crystal & space group & case & method & remark & result \\
\hline
trigonal MgGeF6 & P-31c & - & PBEsol & - & median of the optical transition energies 14.33 eV \\
monoclinic GeF4 & C2/c & - & PBEsol+D3(BJ) & - & calculated band gap E_g 5.81 eV \\
tetragonal GaAsS4 & I-4 & - & r2SCAN & - & B_0 23 GPa \\
trigonal ordered Ga4.5In1.5N & P-3m1 & - & PBEsol & - & formation energy 0.14 eV atom⁻¹ \\
monoclinic C10H10F6IN2P & C2/m & - & LDA & doubtful & average electron effective mass 2.62 mₑ \\
orthorhombic B8P6SbAs & Amm2 & uniaxial strain ε = -1.2% along [001] & DD-RSH-CAM & - & calculated band gap E_g 1.63 eV \\
trigonal Y2Pt4CdGa & P-3m1 & - & OFR2 & - & mean atomic volume 19.0 Å3/atom \\
trigonal Cs2LiCrH6 & P-3m1 & without spin polarization & LDA & - & calculated band gap E_g 0.00 eV \\
cubic Co4CuSe8 & F-43m & uniaxial strain ε = +2.4% along [001] & SCAN & - & DOS within ~0.4 eV of E_F 0.461 states/eV per atom \\
trigonal Mg2Cd6S5Se3 & P3m1 & - & rMS-RPBEl & - & calculated minimum direct band gap 1.315 eV \\
trigonal VSeTe & P3m1 & - & PBEsol+DMFT & - & largest long-lived d-shell local moment in the paramagnetic state 0.969 Bohr magnetons; maximum instantaneous local moment of a d shell 2.080 Bohr magnetons; quasiparticle mass renormalisation 1.963 \\
tetragonal LiAlSe2 & I4/mcm & - & PET-MAD-S 1.6 (machine-learned potential) & - & formation energy -1.12 eV atom⁻¹ \\